DFT results

When atomic O on CHC-precovered Rh(111) (4.0 CHC/nm²) (lateral cell area: 1.01 nm²) is calculated with rev-vdW-DF2 (remark: the surface itself rearranges), the minimum bond length from adsorbed-species oxygen to surface rhodium is 1.99 angstrom.